DFT results

RPBE//r²SCAN+rVV10 predicts that the etch step H2O2(g) → H2O (near the surface, with no covalent bond to it) + O (on its neighbour Si and a further Si), with the surface's Si-Si parted (the first reaction of H2O2 near the Si-Si back bond of (*Si)2(*SiH)SiH) on Si(100)-(2×1), with one H on each dimer atom (1.18 nm² cell) (remark: r2SCAN+rVV10 missed its lab check on barriers; another bond may react more easily) has an activation barrier relative to the adsorbed state of 0.81 eV, an energy of the transition state relative to the isolated reactants of 0.95 eV, an activation energy of the reverse reaction of 4.93 eV and a max_(i<j) (E<sub>j</sub> − E<sub>i</sub>) along the reaction path of 0.95 eV.